Compound  System  Theory  Remark  Result
gaseous RhCp(PMe3)  name: (cyclopentadienyl)(trimethylphosphine)rhodium  ωB97M-V//ωB97X-D3(BJ)  not checked against measurements; a ground state's spin is unsure  vertical ionisation energy (VIE) 5.98 eV; adiabatic ionization energy 5.67 eV; vertical first electron affinity 0.38 eV; electron affinity E(optimized neutral) − E(optimized anion) 0.70 eV
gaseous MoO(OMe)2  name: dimethoxooxomolybdenum  ωB97M-V//ωB97X-D3(BJ)  not checked against measurements; a ground state's spin is unsure  vertical ionisation energy (VIE) 7.44 eV; adiabatic ionization energy 7.31 eV; vertical first electron affinity 0.33 eV; electron affinity E(optimized neutral) − E(optimized anion) 1.06 eV
gaseous SnCl3(OSiMe3)  name: trichloro(trimethylsiloxo)tin  B2GP-PLYP-D3(BJ)//ωB97X-D3(BJ)  not checked against measurements  vertical ionisation energy (VIE) 10.37 eV; adiabatic ionization energy 9.30 eV; vertical first electron affinity 0.96 eV; electron affinity E(optimized neutral) − E(optimized anion) 2.28 eV; VDE of the anion 3.63 eV
gaseous Ni(MeCp)(allyl)  name: (allyl)(methylcyclopentadienyl)nickel  ωB97M-V//ωB97X-D3(BJ)  not checked against measurements; the double hybrid and the other functionals disagree  vertical ionisation energy (VIE) 6.84 eV; VDE of the anion 1.14 eV
gaseous ZrBr  name: zirconium monobromide  PBE0-D3(BJ)//ωB97X-D3(BJ)  a ground state's spin is unsure  vertical ionisation energy (VIE) 6.69 eV
gaseous SbS  name: antimony monosulfide  CCSD(T)//ωB97X-D3(BJ)  not checked against measurements  vertical ionisation energy (VIE) 7.58 eV; adiabatic ionization energy 7.63 eV; vertical first electron affinity 1.53 eV; electron affinity E(optimized neutral) − E(optimized anion) 1.72 eV; VDE of the anion 1.71 eV
gaseous Si(SiH3)Cl2  name: dichloro(silyl)silicon  CCSD(T)//ωB97X-D3(BJ)  not checked against measurements  vertical ionisation energy (VIE) 8.24 eV; vertical first electron affinity 1.68 eV; electron affinity E(optimized neutral) − E(optimized anion) 2.48 eV; VDE of the anion 3.13 eV
gaseous TiCpMe3  name: (cyclopentadienyl)trimethyltitanium  ωB97M-V//ωB97X-D3(BJ)  not checked against measurements  vertical ionisation energy (VIE) 9.07 eV; adiabatic IP (cation undergoes rearrangement) 6.27 eV; vertical first electron affinity 0.25 eV; electron affinity E(optimized neutral) − E(optimized anion) 0.79 eV; VDE of the anion 1.12 eV
gaseous AlHPh  name: hydrido(phenyl)aluminium  r2SCAN-D4//ωB97X-D3(BJ)  not checked against measurements  vertical ionisation energy (VIE) 7.37 eV; adiabatic ionization energy 6.58 eV; vertical first electron affinity 0.78 eV; electron affinity E(optimized neutral) − E(optimized anion) 1.04 eV; VDE of the anion 1.34 eV
gaseous AlH3(PH3)  name: trihydrido(phosphine)aluminium  ωB97M-V//ωB97X-D3(BJ)  not checked against measurements  vertical ionisation energy (VIE) 10.29 eV; adiabatic ionization energy 9.09 eV; AEA to a weakly bound anionic complex of fragments 0.13 eV; VDE of the anion (dissociated into weakly bound fragments) 2.69 eV
gaseous CoH  name: cobalt monohydride  CCSD(T)//ωB97X-D3(BJ)  not checked against measurements; spin-contaminated  vertical ionisation energy (VIE) 7.90 eV; adiabatic ionization energy 7.90 eV; vertical first electron affinity 0.64 eV
gaseous NiI2  name: nickel diiodide  r2SCAN-D4//ωB97X-D3(BJ)  not checked against measurements  vertical ionisation energy (VIE) 9.12 eV; electron affinity E(optimized neutral) − E(optimized anion) 2.87 eV